First-principles data

rev-vdW-DF2 run on 2H-niobium disulphide [P63/mmc, no. 194], phosphorus at the sulfur position, 25% P finished: DOS within ~0.4 eV of EF = 0.501 states/eV per atom
AM05 run on Ni2PtSc3 [P4/mmm, no. 123] finished: DOS within ~0.4 eV of EF = 0.677 states/eV per atom
r2SCAN meta-GGA run on AlCNb3 [Cmcm, no. 63], neutral aluminum on the niobium site (15-fold site), 30-atom cell finished: DOS within ~0.4 eV of EF = 0.439 states/eV per atom
r2SCAN meta-GGA run on La2Pd4ZnAl3 [C222], Ba substituting for La, 1 in 8 finished: DOS within ~0.4 eV of EF = 0.634 states/eV per atom
DFT-LDA run on Ca3LaMg4 [P4/mmm, no. 123], neutral calcium monovacancy (site 1 of 2), 32-atom cell finished: DOS within ~0.4 eV of EF = 0.912 states/eV per atom
mBEEF run on Fe6Sn6Ti [P6/mmm, no. 191], antimony at the tin position (site 1 of 3), 1 in 18 (remark: not the ground state) finished: DOS within ~0.4 eV of EF = 0.472 states/eV per atom, spin polarisation near the Fermi level = -27.31 %, net μ_spin per cell = 46.3 Bohr magnetons, largest local spin magnetic moment μ_spin = 2.582 Bohr magnetons
BEEF-vdW run on AlMoO8Sr4 [Cmmm, no. 65], neutral interstitial molybdenum, 28-atom cell finished: DOS within ~0.4 eV of EF = 0.256 states/eV per atom, spin polarisation near the Fermi level = 46.14 %, net μ_spin per cell = 6.731 Bohr magnetons
DFT (PBEsol) run on Fe3Co4 [I4/mmm], neutral C interstitial, 35-atom cell finished: DOS within ~0.4 eV of EF = 0.829 states/eV per atom, spin polarisation near the Fermi level = -52.95 %, net μ_spin per cell = 71.05 Bohr magnetons, largest local spin magnetic moment μ_spin = 2.736 Bohr magnetons
r2SCAN meta-GGA run on Al4Au3GaLa2 [P-4m2, no. 115], neutral aluminum monovacancy (site 3 of 3), 30-atom cell finished: DOS within ~0.4 eV of EF = 0.481 states/eV per atom
rVV10 run on S8SnTa2W [P1, no. 1], selenium at the sulfur position (site 4 of 8), 1 in 16 finished: DOS within ~0.4 eV of EF = 0.358 states/eV per atom
DFT (PBEsol) run on TaTiNb4Ge4 [P4/m] finished: DOS within ~0.4 eV of EF = 0.519 states/eV per atom, mixing energy relative to TiNb2Ge2 and TaNb2Ge2 in the P4/mbm structure = -3.045 meV atom⁻¹
HISS run on CoPd [P-6m2, no. 187], aluminum at the cobalt position (next to 9 Co and 3 Pd), 25% Al (remark: doubtful: the run may have ended in a false, metastable or unconverged electronic or spin state) finished: DOS within ~0.4 eV of EF = 0.360 states/eV per atom, spin polarisation near the Fermi level = -32.08 %, net μ_spin per cell = 6.74 Bohr magnetons, largest local spin magnetic moment μ_spin = 2.450 Bohr magnetons
DFT (PBEsol) run on MgScSe2 [P-3m1], neutral Se interstitial, 36-atom cell finished: DOS within ~0.4 eV of EF = 0.270 states/eV per atom
r2SCAN meta-GGA run on manganese diboride (MnB2) [P6/mmm, no. 191] (remark: not the ground state) finished: DOS within ~0.4 eV of EF = 0.405 states/eV per atom, spin polarisation near the Fermi level = 42.46 %, largest local spin magnetic moment μ_spin = 2.892 Bohr magnetons; vs experiment: ordered moment 2.6 μB (for Mn, 77 K)
DFT (PBEsol) run on skutterudite EuFe4P12, neutral interstitial oxygen, 34-atom cell finished: DOS within ~0.4 eV of EF = 0.522 states/eV per atom, spin polarisation near the Fermi level = 55.83 %, net μ_spin per cell = 12.26 Bohr magnetons, largest local spin magnetic moment μ_spin = 6.525 Bohr magnetons
r2SCAN meta-GGA run on α′-CoFe, neutral cobalt monovacancy, 32-atom cell finished: DOS within ~0.4 eV of EF = 0.401 states/eV per atom, spin polarisation near the Fermi level = -31.70 %, net μ_spin per cell = 74.49 Bohr magnetons, largest local spin magnetic moment μ_spin = 3.073 Bohr magnetons